Calculated properties

| crystal | space group | system | functional | remark | result |
|---|---|---|---|---|---|
| 3R-silver indium oxide | - | - | r2SCAN | - | highest zone-centre vibration of the computed cell 611.5 cm⁻¹ |
| B2 TiRu | Pm-3m | -1.5% uniaxial strain along [111] | LDA | without LO-TO splitting | top optical phonon 245 cm-1 |
| Hf2S2SeTe | P3m1 | - | rVV10 | - | volume 26 Å³/atom |
| HgGaAlS3Se | P1 | -2% biaxial strain in the (010) plane | HISS | - | calculated smallest direct gap 2.974 eV |
| TaZr3CN3 | Pmm2 | - | LDA | doubtful: the k-mesh, or the interpolation on it, may be too coarse | density of states within about 0.2 eV of the Fermi level 0.321 states/eV per atom |
| MgLa3Y2 | P4/mmm | - | LDA | - | density of states within about 0.2 eV of the Fermi level 1.359 states/eV per atom |
| AgHg2GaSe3S | Cm | - | r2SCAN | - | highest zone-centre vibration of the computed cell 316.2 cm⁻¹; energy of mixing from AgHg2GaSe4 and AgHg2GaS4 in the I-42m structure 2.055 meV/atom |
| Sr3AsBr3 | Pm-3m | - | SG4 | - | mean electron mass 0.38 m_e |